DFT results

Ti2N in P42/mnm, Nb on Ti's site by r2SCAN → atomic magnetic moment of niobium 0 Bohr magnetons, relaxation volume ΔV_rel 2.2 Å3, nearest Nb–N separation 2.11 Å